DFT results

With DD-r²SCAN, we obtain for the W_{Hf}-Hᵢ associate in monoclinic HfO₂ (spin-polarized, total moment 0 μB at charge state +3 and 1 μB at charge state +2) (remark: the pair isn't bound at some charges; the host also self-traps holes; such barriers missed their lab check, and real ones can be far lower) a classical capture barrier from the configuration-coordinate curves (hole capture at charge +2) of 1.23 eV and a Marcus capture barrier (hole capture at charge +2) of 1.03 eV.
With HSE06 hybrid DFT, we obtain for the point defect K_{Al} in AlN (spin-polarized, total moment 1 μB at charge state -1 and 0 μB at charge state -2) (remark: the carrier changes its orbital on the way; from an extrapolated curve; such barriers missed their lab check, and real ones can be far lower) a classical capture barrier from the configuration-coordinate curves (hole capture at charge -2) of 0.69 eV.